First-principles data

Q: What does r2SCAN+rVV10 give for CsIn3Bi in P4/nmm?
A: The crystallographic density D_x is 6.71 g/cm^3, the energy relative to the most stable decomposition products is 100 meV/atom, the E_coh per atom is 2.44 eV/atom and the DOS at the Fermi level is 0.57 per eV per atom.

Task: estimate the r2SCAN+rVV10 result for ZrAg₂Cl₆ in P3̄1m, No. 162.
Answer: crystallographic density D_x 4.02 g/cm^3, energy relative to the most stable decomposition products -4 meV/atom and E_coh per atom 3.75 eV/atom

Task: estimate the DFT (r2SCAN) result for Tl6WO12 in R-3.
Answer: crystallographic density D_x 10.28 g/cm^3, energy relative to the most stable decomposition products -3 meV/atom and E_coh per atom 3.98 eV/atom

Task: estimate the DFT (r2SCAN) result for Ti2PbC in P63/mmc.
Answer: crystallographic density D_x 8.39 g/cm^3, energy relative to the most stable decomposition products -33 meV/atom, E_coh per atom 5.63 eV/atom and DOS at the Fermi level 0.51 per eV per atom
As measured, it has a density of 8.55 g/cm³ (theoretical density from lattice parameters).

Q: What does DFT (r2SCAN) give for ordered SrMg₀.₇₅Hg₀.₂₅ in Im3̄m, No. 229?
A: The crystallographic density D_x is 3.68 g/cm^3, the energy relative to the most stable decomposition products is 57 meV/atom, the E_coh per atom is 1.76 eV/atom and the DOS at the Fermi level is 0.84 per eV per atom.

Q: What does DFT (r2SCAN) give for Bi₂Na₅H in Amm2, No. 38?
A: The crystallographic density D_x is 3.63 g/cm^3 and the energy relative to the most stable decomposition products is 72 meV/atom.

Q: What does r2SCAN+rVV10 give for PtTe in R3̄m, No. 166?
A: The crystallographic density D_x is 11.69 g/cm^3, the energy relative to the most stable decomposition products is -8 meV/atom, the E_coh per atom is 4.68 eV/atom and the DOS at the Fermi level is 0.44 per eV per atom.

Task: estimate the r2SCAN+rVV10 result for Fe₂LaGe₂ in I4/mmm, No. 139.
Answer: crystallographic density D_x 7.26 g/cm^3, energy relative to the most stable decomposition products 40 meV/atom, E_coh per atom 4.89 eV/atom and DOS at the Fermi level 0.53 per eV per atom

Task: estimate the DFT (r2SCAN) result for Ti₃C₂As in P6₃/mmc, No. 194.
Answer: crystallographic density D_x 5.51 g/cm^3, energy relative to the most stable decomposition products -5 meV/atom, E_coh per atom 6.37 eV/atom and DOS at the Fermi level 0.57 per eV per atom

Task: estimate the DFT (r2SCAN) result for orthorhombic ZrSrO₃ in Pnma, No. 62.
Answer: crystallographic density D_x 5.43 g/cm^3, energy relative to the most stable decomposition products -38 meV/atom and E_coh per atom 6.79 eV/atom
Experiment gives it a density of 5.48 g/cm³.

Q: What does DFT (r2SCAN) give for KSrH3 in R3c?
A: The crystallographic density D_x is 2.06 g/cm^3, the energy relative to the most stable decomposition products is 77 meV/atom and the E_coh per atom is 2.37 eV/atom.

Task: estimate the r2SCAN+rVV10 result for 2H-WS2 in P63/mmc.
Answer: crystallographic density D_x 7.58 g/cm^3, energy relative to the most stable decomposition products -916 meV/atom and E_coh per atom 5.77 eV/atom
As measured, it has a density of 7.6 g/cm³ and a cohesive energy of 5.78 eV per atom.

Q: What does DFT (r2SCAN) give for GdOsH6 in P2/c?
A: The crystallographic density D_x is 8.63 g/cm^3, the energy relative to the most stable decomposition products is 185 meV/atom, the E_coh per atom is 3.51 eV/atom and the DOS at the Fermi level is 0.10 per eV per atom.

Q: What does DFT (r2SCAN) give for Li2CuSb in F-43m?
A: The crystallographic density D_x is 5.30 g/cm^3, the energy relative to the most stable decomposition products is 33 meV/atom and the E_coh per atom is 2.87 eV/atom.

Task: estimate the DFT (r2SCAN) result for TbFe2B2 in I4/mmm (no spin).
Answer: crystallographic density D_x 7.96 g/cm^3 and DOS at the Fermi level 1.275 per eV per atom

Task: estimate the DFT (r2SCAN) result for AgO in I41/acd.
Answer: crystallographic density D_x 7.88 g/cm^3, energy relative to the most stable decomposition products 33 meV/atom, E_coh per atom 2.98 eV/atom and DOS at the Fermi level 0.44 per eV per atom
As measured, AgO (P21/c) has a density of 7.48 g/cm³.

Task: estimate the r2SCAN+rVV10 result for KMg4As3 in R-3m.
Answer: crystallographic density D_x 3.02 g/cm^3, energy relative to the most stable decomposition products 19 meV/atom and E_coh per atom 2.96 eV/atom

Task: estimate the DFT (r2SCAN) result for hexagonal Y₂O₂S.
Answer: crystallographic density D_x 4.89 g/cm^3, energy relative to the most stable decomposition products -105 meV/atom and E_coh per atom 6.89 eV/atom
Experiment gives it a density of 4.9 g/cm³ (hexagonal).

Task: estimate the DFT (r2SCAN) result for Pt₂Re₂B in P6₃/mmc, No. 194.
Answer: crystallographic density D_x 19.30 g/cm^3, E_coh per atom 6.73 eV/atom and DOS at the Fermi level 0.608 per eV per atom

Task: estimate the DFT (r2SCAN) result for PtB in P3̄m1, No. 164.
Answer: crystallographic density D_x 14.73 g/cm^3, E_coh per atom 6.14 eV/atom and DOS at the Fermi level 0.083 per eV per atom
Experiment gives PtB (P63/mmc) a density of 17.253 g/cm³ (X-ray).

Q: What does DFT (r2SCAN) give for FeCrP₄ in P2/m, No. 10?
A: The crystallographic density D_x is 4.68 g/cm^3 and the E_coh per atom is 4.00 eV/atom.

Q: What does r2SCAN+rVV10 give for CdHgPCl in C2/m, No. 12?
A: The crystallographic density D_x is 6.54 g/cm^3, the energy relative to the most stable decomposition products is 93 meV/atom and the E_coh per atom is 2.25 eV/atom.

Task: estimate the r2SCAN+rVV10 result for AgLuTe₂ in Cc, No. 9.
Answer: crystallographic density D_x 8.05 g/cm^3 and E_coh per atom 4.12 eV/atom
In experiments on AgLuTe2 (trigonal, CuScS2 type, P3m1), the density is 8.06 g/cm³ (X-ray).

Task: estimate the r2SCAN+rVV10 result for Na3OBr in Pm-3m.
Answer: crystallographic density D_x 2.98 g/cm^3, energy relative to the most stable decomposition products -7 meV/atom and E_coh per atom 3.12 eV/atom